amorphous TiO2 surface with an OH density of 4.1 nm⁻², HfCl4 adsorbed on a full inhibitor layer of aniline (bound by aniline + OH* → C6H6N* + H2O; 2.7 per nm²), 1.46 nm² cell by transition-state theory on r2SCAN+rVV10 (remark: not checked against measurements; one patch of a glass that a learned potential made; with estimated vibrations) -> log10(ν_des / s⁻¹) for desorption of the intact molecule at 250 °C 17.8